Computed values

We ran ωB97M-V/SMD//B3LYP-D4 on the fifth transition state in the aqueous cleavage of the Zr-O bond of Zr(OH)3-OZr(OH)3 (a cluster model of ZrO2) by HF2⁻ (3 further explicit waters, etchant at 1 mol/L, a path on which the metal first binds the new group; at this point: Zr-O breaks) and found that its intrinsic atomic orbital (IAO) charge on the Zr center is 1.80 e and its IAO charge on the leaving O is -0.73 e.